Computed values

- CsCl-type MgSc, +0.8% strain applied along the [110] axis: MS2 density of states within about 0.2 eV of the Fermi level 1.053 states/eV per atom, mean Fermi velocity 3.663 10⁵ m/s
- Mn3Co2Ni (space group P4/mmm): PBE lattice constant a 2.883 Å, lattice constant c 8.619 Å, density 7.911 g/cm³, mean distance to the nearest neighbour 2.488 Å, shortest distance from Ni to its first shell of neighbours 2.517 Å, longest distance from Ni to its first shell of neighbours 2.517 Å
- PtPdNi2 (space group C2/m): SevenNet-l3i5 (machine-learned potential) bulk modulus 194 GPa
- indium monotelluride (space group P6$_3$/mmc), +1.6% strain along the [11$\bar{2}$0] axis, no transverse cell relaxation: LDA (remark: without LO-TO splitting) highest zone-center phonon 211 cm-1
- Sn2OH2 (space group C2/m), -0.75% biaxial strain in the (010) plane: rev-vdW-DF2 volume 17 Å³/atom
- Sr3HfF10 (space group Pmmm): AM05 (remark: doubtful) hole mass (harmonic mean over directions) 2.748 m_e
- ordered Ge$_{0.9}$Si$_{0.1}$ (space group I$\bar{4}$m2), shear strain of +3.6% between the [001] and [100] directions: PBEsol energy relative to the unstrained cell 5.503 meV/atom, shear stress 2.162 GPa
- SrCaPI (space group Pmm2), under 1.5 GPa: HSE06 computed band gap 1.5 eV